Ca$_3$Ga$_2$O$_6$ (#139), N atom occupying an O lattice site ($\mathrm{N_{O}}$) (2-fold site), 8.33% N substitution; HSE06 (remark: doubtful: the cell isn't fully relaxed); computed widest gap near the Fermi level: 1.499 eV; computed gap between filled and empty levels: 1.499 eV; net spin moment of the cell: 1 μB; largest spin moment on one atom: 0.645 μB
TiPt$_3$Se$_8$ (#164), neutral F at an interstitial site ($\mathrm{F_{i}}$), 36-site supercell; vdW-DF3-opt2; density of states within about 0.4 eV of the Fermi level: 0.197 states/eV per atom